Calculated properties

Within r2SCAN, ordered In₁.₅Ga₁.₅N₂As (space group P3m1) is found to have an a-axis lattice constant of 3.585 angstrom and a c-axis lattice parameter of 18.30 angstrom.